crystal	space group	theory	unscreened Drude plasma energy [eV]	lowest of the three principal unscreened plasma energies [eV]	position of the lowest plasmon resonance [eV]	solar absorptance α<sub>s</sub> (opaque) [%]	visible transmittance T<sub>vis</sub> at a film thickness of 10 nm [%]	width of the hyperbolic region [eV]
YIr<sub>2</sub>Si<sub>4</sub>	#62	r²SCAN	3.30	1.78	20.33	53	30	0.00